Simulation summary

[PBEsol] Sc3InN4 in R-3m: volume = 11 Å³ per atom
[PBEsol] Ba₂FeTaO₆ (barium iron tantalate) in #123: magnetic moment = 0.4 μB per atom
[GW (G0W0 from PBE)] ordered Mg₀.₅Zn₀.₅Se in #156: calculated band gap = 2.9 eV
[PBEsol] InGaN2 in Cm, +3% uniaxial strain along [001]: electron effective mass = 0.06 electron masses
[PBEsol] HfMn₂O₉Sr₃ in #99: magnetic moment = 0.0 μB per atom
[PBE] MoTeSe, sheet, on the lattice of SnTeSe: density of states within about 0.2 eV of the Fermi level = 0.892 states/eV per atom, spin polarisation near the Fermi level = 69.00 %, largest spin moment on one atom = 1.830 μB
[PBE] CaSO4 in F-43m, +2% uniaxial strain along [111] (remark: doubtful): hole mass (harmonic mean over directions) = 3.982 m_e
[PBEsol] AlGaIn₂N₄ in #156, +1.6% [112̄0] uniaxial strain: lattice constant a = 3.330 Å, lattice constant c = 10.91 Å, density = 5.995 g/cm³, mean distance to the nearest neighbour = 1.974 Å, shortest distance from Al to its first shell of neighbours = 1.868 Å, longest distance from Al to its first shell of neighbours = 2.010 Å
[SevenNet-l3i5 (machine-learned potential)] AgEuO₂ in #166: elastic constant C44 = 9.36 GPa, Poisson's ratio (Hill average) = 0.387, longitudinal speed of sound in a polycrystal = 4.253 km/s, transverse speed of sound in a polycrystal = 1.826 km/s, elastic Debye temperature = 233.5 K
[PET-MAD-S 1.6 (machine-learned potential)] GaSb (gallium antimonide), 2D form (remark: without LO-TO splitting): highest zone-center phonon = 196 cm⁻¹
[PBEsol] SiO₂ (silica) in #180, under biaxial strain of -3% in the (0001) plane: energy relative to the unstrained cell = 11.40 meV/atom, mean in-plane stress, positive in tension = -4.169 GPa
[optB86b-vdW] ordered In₀.₂₅Ga₀.₇₅Se in #156, -1.2% [112̄0] uniaxial strain: calculated smallest direct gap = 0.576 eV
[LDA] ZrRh in Pm-3m (remark: without LO-TO splitting): highest zone-center phonon = 171 cm⁻¹
[SevenNet-0 (machine-learned potential)] ordered Hf₀.₂₅Zr₀.₇₅O₂ in #115: volume = 12 Å³ per atom
[PBE] Cu₂H₂OS in #6, -1.6% [010] uniaxial strain: lattice constant a = 4.296 Å, lattice constant b = 3.700 Å, density = 4.136 g/cm³, mean distance to the nearest neighbour = 1.484 Å, shortest distance from Cu to its first shell of neighbours = 1.998 Å, longest distance from Cu to its first shell of neighbours = 2.598 Å
[PET-MAD-S 1.6 (machine-learned potential)] Pb₃Sn in #115: elastic constant C44 = 16.15 GPa, Poisson's ratio (Hill average) = 0.337, longitudinal speed of sound in a polycrystal = 2.561 km/s, transverse speed of sound in a polycrystal = 1.269 km/s, elastic Debye temperature = 124.2 K